DFT results

amorphous Ga-Zn oxide (Ga:Zn = 1:1), O atom (bonded to 2 Ga and 1 Zn; 2.80 Å from the defect) at an O vacancy holding two H (charge 0; as two H on metals; the missing O was bonded to 1 Ga and 2 Zn; nearest metals Ga at 1.8 Å, Zn at 2.0 Å, Zn at 2.1 Å, Zn at 2.8 Å and Zn at 3.7 Å) / LAK on r²SCAN geometries (remark: such values missed their lab check; a learned potential made the glass) / ¹⁷O quadrupole coupling constant (C_Q): 4.13 MHz
Ta4N5 [I4/m], point defect In_Ta, rich limits set by the pure elements or spontaneous vacancies, ignoring other compounds / r2SCAN meta-GGA (remark: not checked against measurements) / solution energy of In under Ta-rich conditions, relative to bulk In: 4.25 eV / solution energy of In under N-rich conditions, relative to bulk In: 2.29 eV
first transition state in the aqueous cleavage of the Si-N bond of Si(NHSiH3)2(NH2)-NHSiH3 (a cluster model of silicon nitride) by HO2⁻ (keeping its O-O bond), 3 further explicit waters, etchant at 1 mol/L, associative path; at this point: Si-O forms / ωB97M-V/SMD//B3LYP-D4 / WBI of the Si–N bond to the leaving group: 0.77 / net atomic charge of the silicon centre from intrinsic atomic orbitals: 1.71 e / partial charge on the leaving nitrogen from intrinsic atomic orbital analysis: -1.17 e / Wiberg bond index of the forming Si–O bond: 0.16
a-InGaZnO (In:Ga:Zn = 3:1:1), O atom (bonded to 2 In and 1 Zn at 2.01 to 2.08 Å), defect-free, quenched sample 5 / r2SCAN meta-GGA (remark: such values missed their lab check; a learned potential made the glass) / ¹⁷O quadrupole coupling constant (C_Q): 6.16 MHz / quadrupole asymmetry parameter η: 0.24